Formula; Space group; Method; Density [g/cm³]; Mean distance to the nearest neighbour [Å]
NaAgCl2; #166; PBEsol; 3.981; 2.747